Simulation summary

r²SCAN gives hafnium gallium germanide (Hf4GaGe7) (space group I-4m2) a L* of 80, a colour parameter a* of 0.00, a b* coordinate in CIELAB colour space of 2 and a CIELAB chroma of 2.
r²SCAN predicts that Fe2LaGeSi (space group I4mm) has a L* of 73, a colour parameter a* of -2, a b* coordinate in CIELAB colour space of 5 and a CIELAB chroma of 5.